CoSi2, B step (close-packed, with a triangular microfacet) on the (111) surface, fluorite structure, unreconstructed, terrace ending in a whole Si-Co-Si layer, one layer high, from the vicinal (221) surface with terraces 10.8 Å wide, lowest-energy edge termination in PBEsol at midway chemical potentials, whose least coordinated atom is Co with 6 neighbours, stoichiometric, mean over the Co atoms with 7 neighbours within 2.76 Å / DFT (PBEsol) / outward relaxation perpendicular to the vicinal surface relative to the bulk-terminated position 0.03 Å / average relative bond-length change Δd/d_bulk -0.6 % / centre of gravity of the occupied d states referenced to the Fermi energy -2.17 eV